crystal  system  functional  remark  result
SiCl4 adsorbed on silicon (100)-(2×1) terminated with one Br per dimer atom  coverage 0.85 per nm², intact  r2SCAN+rVV10  -  Bader charge on the adsorbate (net, positive for electron loss) -0.01 e; vacuum energy level shift on adsorption 0.00 eV
amorphous mixed oxide of indium, gallium and zinc in the atomic proportions 4:2:3  16 Ga atoms, defect-free, quenched sample 4  r2SCAN with semicore states  such values missed their lab check; a learned potential made the glass  all-site mean magnitude of C_Q (eQV_zz/h) for ⁷¹Ga 19.4 MHz; ⁷¹Ga QCC C_Q (mean magnitude over the 11 atoms with oxygen coordination number 4) 21.8 MHz; ⁷¹Ga QCC C_Q (mean magnitude over the 5 atoms with oxygen coordination number 5) 14.0 MHz
CH2OH* on NiSi(010) (Ni/Si termination, cell with b < a < c)  -  rev-vdW-DF2  -  Bader charge on the adsorbate (net) -0.79 e; ΔΦ upon adsorption (1 adsorbate per 1.16 nm²) -0.38 eV; maximum harmonic vibrational wavenumber of the adsorbate 3025 cm^-1
baddeleyite-type HfO2  vacancy–La defect pair (V_O–La_Hf), on the O site with 3 Hf neighbours at a mean 2.08 Å, net spin 0 μB at charge -1 and 1 μB at charge -2  DD-r2SCAN  the host also self-traps holes; such values missed their lab check  PL band width W(0 K) for hole capture by the -2 state 0.49 eV
scission of surface-bound CHCHCH into surface-bound C2H2 and CH on the Al/Ir termination of IrAl(110)  -  harmonic transition-state theory on rev-vdW-DF2  this method missed its lab check on barriers; a much lower path may exist  log10 kf(200 °C) in s⁻¹ -0.8; log10 kf(300 °C) in s⁻¹ 1.5; log10 kf(400 °C) in s⁻¹ 3.2; 300 °C reverse rate constant per site at unit coverages, log10(k/s⁻¹) 2.6
the gas-phase reaction CoEt(CO)4 → CoEt(CO)3 + CO  -  PBE0-D3(BJ)  -  interatomic distance from cobalt to the carbon atom of the leaving ligand in the reactant 1.779 Å; summed Wiberg-Mayer bond order to the departing ligand 0.65; relaxed force constant of the bond that breaks 251 N/m; q_Bader(LG), reactant (LG = leaving group) -0.12 e; vertical bond dissociation energy, electronic energy only 180 kJ mol⁻¹
SiCl adsorbed on Rh(111)  -  r2SCAN+rVV10//rev-vdW-DF2  the same calculation in rev-vdW-DF2 missed its lab check; the slab's lower magnetic state isn't used  E_form (ref. SiH4(g), HCl(g), H2(g)) -3.07 eV
a-In-Ga-O (cation ratio In:Ga = 1:1)  O atom (bonded to 2 In and 1 Ga; 3.40 Å from the defect) at interstitial H (charge +1; as a hydroxyl; nearest metals In at 2.7 Å, In at 2.7 Å, In at 2.7 Å, Ga at 3.0 Å and In at 3.3 Å)  DFT (r2SCAN)  not checked against measurements; a learned potential made the glass; without the cell's charged background, about 0.2 eV higher per unit of positive charge; with the core hole its sign may differ  O 1s XPS binding energy shift (initial-state approximation) referenced to the mean of all O sites in the defect-free film 0.20 eV; initial-state chemical shift of the O 1s XPS binding energy from the same atom's defect-free value 0.35 eV